Simulation summary

When a polar Pca2_1 Hf$_{0.5}$Zr$_{0.5}$O$_2$(111) slab between the (0001) faces of two ruthenium electrodes shorted together (6 cation planes thick, ordered alloy, hcp Ru strained to fit the film, abrupt single-domain model, polarization counted from cubic fluorite, with 1/2 O removed for each outermost cation at its top interface, polarized toward the top interface) is calculated with r2SCAN+rVV10 (remark: not checked against measurements), the out-of-plane zero-field polarization of the structure in the film's middle (counted from cubic fluorite) is 29.3 μC/cm², the electric displacement field in the film's middle is 28.8 μC/cm², the out-of-plane strain in the film's middle (relative to the bulk at the same in-plane lattice) is 0.2 % and the mean out-of-plane polar cation-anion offset in the bulk is 0.17 Å.
We ran B2GP-PLYP-D3(BJ)//ωB97X-D3(BJ) on the dissociative (e,2e) reaction of gas-phase CoOBr leading to neutral CoO and the Br⁺ ion (remark: not checked against measurements; spin-contaminated) and found that its thermochemical threshold energy at 0 K is 15.83 eV.
When migration of the aluminum vacancy along the Σ3 (112)/[1$\bar{1}$0] symmetrical tilt boundary in IrAl with the CsCl structure is calculated with r2SCAN (remark: not checked against measurements), the migration barrier (along [1-10]) is 2.05 eV, the migration barrier (along [11-1]) is 2.71 eV, the migration barrier in the easiest direction minus the bulk's is -0.46 eV and the migration barrier in the easiest direction minus the bulk's, plus the segregation energy is -0.09 eV.
When Ru on Al's site in In3AlAs4 [P-43m] (an ordered alloy) is calculated with HSE06, the emission width at 300 K (hole capture at charge 0) is 0.24 eV.
We ran transition-state theory on rev-vdW-DF2//r2SCAN+rVV10 on the reaction MoOCl4 → MoOCl4* (between the inhibitors) at a full inhibitor layer of butanethiol (bound by BuSH → C4H9S* + ½ H2; 5.9 per nm²) on bare Mo(110) (1.54 nm² cell, gas at 10 Pa) (remark: not checked against measurements; each molecule is taken to wait as the bound ion; from a constrained structure, not a true saddle; the adsorbed precursor is ionized, so this holds only at about one per cell; the inhibitors move aside, over an unknown barrier; the top may be a constrained point on the way into the layer; with estimated vibrations) and found that its log10 of the net rate per site in s⁻¹, ignoring competing reactions (250 °C) is -11.1, its log10 of the net rate per site in s⁻¹, ignoring competing reactions (400 °C) is -7.3 and its log10 of the net rate per site in s⁻¹, ignoring competing reactions (550 °C) is -6.0.
When the homogeneous gas-phase silylation step IrH(CO)$_4$ + Si$_2$H$_6$ → Ir(SiH$_3$)(CO)$_4$ + SiH$_4$ is calculated with r2SCAN-D4//ωB97X-D3(BJ) (remark: not checked against measurements), the activation enthalpy at 298 K (from separated reactants, singlet path) is 215.3 kJ/mol.
We ran PBE0-D3(BJ) on the gas-phase reaction Te(OiPr)2 + H2O → Te(OH)(OiPr) + iPrOH (remark: not checked against measurements; the barrier from the reactants' complex may be much higher) and found that its activation enthalpy at 298 K (one step, from separated reactants) is 51.8 kJ/mol and its activation entropy at 298 K and 1 bar (one step, from separated reactants) is -157 J/(mol K).
We ran r2SCAN+rVV10 on a free-standing (110) film of 7 cation layers cut from rock salt (Fm-3m) MgO (bare) (remark: not checked against measurements) and found that its surface stress along the cell's 2.96 Å edge (positive if tensile) is -4.76 N/m, its surface stress perpendicular to the cell's 2.96 Å edge (positive if tensile) is 6.92 N/m and its magnitude of the shear surface stress along the cell's 2.96 Å edge is 0.00 N/m.
We ran r2SCAN+rVV10 with HSE06 band edges on interstitial As in 2H-MoS2 [P63/mmc] (remark: a lower state may be missing) and found that its transition level above valence band (+2/+1) is 0.46 eV, its transition level below conduction band (+2/+1) is 1.02 eV, its transition level above valence band (+1/-1) is 0.72 eV and its transition level below conduction band (+1/-1) is 0.76 eV.
We ran scalar-relativistic LDA on an isolated pair of neutral Ni and Re atoms (lowest electronic state found, head-on collision, by centre-of-mass energy) (remark: not checked against measurements; lacks spin-orbit coupling, which matters here) and found that its distance of closest approach (at 1 eV) is 1.632 Å, its distance of closest approach (at 3 eV) is 1.575 Å, its distance of closest approach (at 10 eV) is 1.451 Å, its distance of closest approach (at 30 eV) is 1.277 Å and its distance of closest approach (at 100 eV) is 1.057 Å.
We ran HSE06 on substitutional H on the O site (HO) in monoclinic HZO [P2$_1$] (chemically ordered alloy, host site 2a with 2 Zr/1 Hf/1 O coordination, d$_{avg}$ = 2.21 Å) and found that its distance from the H atom to its nearest neighbour, Zr (charge +1) is 2.13 Å, its displacement of the H atom from the lattice site (charge +1) is 0.03 Å, its distance from the H atom to its nearest neighbour, Zr (charge -1) is 2.03 Å and its displacement of the H atom from the lattice site (charge -1) is 0.49 Å.
We ran ωB97M-V//ωB97X-D3(BJ) on the gas-phase oxidative addition RhCl(CO) + H2O → RhH(OH)Cl(CO) and found that its Eckart tunneling factor at the highest transition state (100 °C, singlet path) is 2, its Eckart tunneling factor at the highest transition state (200 °C, singlet path) is 1.5, its Eckart tunneling factor at the highest transition state (300 °C, singlet path) is 1.3 and its Eckart tunneling factor at the highest transition state (400 °C, singlet path) is 1.2.
We ran r2SCAN with HSE06 band edges on the Cr interstitial (Cr$_{i}$) in rhombohedral PZT 50/50 [R3m] (remark: a lower state may be missing; a further charge may be stable) and found that its highest stable charge is 6 e and its lowest stable charge is 1 e.
We ran r2SCAN + Landauer transport on the Σ3 (111)[1-10] symmetric tilt grain boundary (coherent twin) in fcc Cu (remark: this method missed its lab check) and found that its specific resistance is 0.0266 fΩ m², its mean electron reflection probability is 2.88 % and its Landauer conductance per area is 1.084 ×10¹⁵ S/m².
We ran ωB97M-V//ωB97X-D3(BJ) on the electron-induced heterolysis Lu(OH)$_3$ → Lu(OH)$_2$⁺ + OH⁻ in the gas phase (remark: not checked against measurements) and found that its thermochemical threshold energy at 0 K is 9.51 eV.
We ran r2SCAN+rVV10 on the reaction Zr-O + NH3 → Zr-NH2 + H-O of one molecule with one Zr-O bond in amorphous ZrO2 (at one 2.05 Å bond picked as typical, with the attacked Zr bonded to 7 O, and the leaving O to 3 Zr at angles of 98° and 140° to the bond, in the product) (remark: a learned potential made the glass; other bonds change too; the attacked bond doesn't fully break) and found that its distance from the attacked Zr to the leaving O is 2.21 Å, its distance from the attacked Zr to the molecule's N is 2.39 Å, its distance from the molecule's N to the transferred H is 2.34 Å and its distance from the leaving O to the transferred H is 0.99 Å.